First-principles data

stack of bottom (110) BCC Mo, 2 monolayers of (0001) HCP Ru and top (110) BCC Mo, written from the bottom layer up, lattice-matched with 14:15:14 surface cells, strains up to 1.8%, close-packed rows misoriented by 11° at the lower interface and 11° at the upper by PBEsol + Landauer transport (remark: the same calculation in r2SCAN missed its lab check on sharp joins of pure metals; an idealized interface; a layer is distorted or partly rebuilt) -> RA product 1.08 fΩ m², mean electron reflection probability 56.8 %, Landauer G/A 0.5235 ×10¹⁵ S/m²